Simulation summary

Within r²SCAN+D4+SOC, Al7Ga5 (100) [C2/m] (6.6 Å thick) is found to have a work function φ of 4.38 eV. A neutral B vacancy (site 1 of 4) in B2NP [R3m] (32-atom cell) was studied in DFT-r2SCAN, where its displacement d_max of the most displaced host atom equals 0.270 angstrom. Within DFT-PBEsol, Cu6Ag [Immm] is found to have a frequency of the lowest Γ-point optical mode (negative values denote imaginary frequencies) of 70.49 1/cm. Within DFT (LDA), the point defect Ta_W (site 1 of 2) in CoRu5W2 [Amm2] (1 of 8 replaced) is found to have an electronic density of states near the Fermi level (within about 0.4 eV) of 0.986 states/eV per atom. Within DFT-PBEsol, PtCo2Fe (110) [P4mm] (7.4 Å thick) is found to have a calculated Eg of 0.00 eV. Cs substituting for K in K2HfH6 [P-62m] (1 in 12) was studied in DFT-r2SCAN, where its calculated largest eigenvalue gap in the neighborhood of the Fermi level equals 4.126 eV and its calculated gap between the highest occupied and lowest unoccupied levels equals 4.126 eV. A (001) film of KNaZnSe2 (about 8 Å thick (on the ordered crystal's own axes), with S for the outermost Se) was studied in HISS, where its calculated Eg equals 3.46 eV. AuCr2Se4 [Fd-3m] was studied in DFT-PBEsol, where its elastic tensor component C44 equals 23.64 GPa, its maximum local spin moment equals 2.752 Bohr magnetons and its Poisson's ratio (Hill) equals 0.389.